Computed values

Ga7Ni5Y (Imm2)
functional: r²SCAN+DMFT at 600 K with a fixed double counting, paramagnetic
energy gap from paramagnetic DMFT: 0.0 eV
DMFT mass renormalization: 1.30
Sommerfeld coefficient γ per formula unit from DMFT: 15.4 mJ/(mol K²)
maximum instantaneous local moment along a single axis (DMFT): 1.00 Bohr magnetons
maximum persistent local moment μ_loc (one Cartesian component, paramagnetic DMFT): 0.10 Bohr magnetons